Calculated properties

La2MgZrO6 (P21/c) / r2SCAN meta-GGA / highest polar LO phonon frequency: 647 cm⁻¹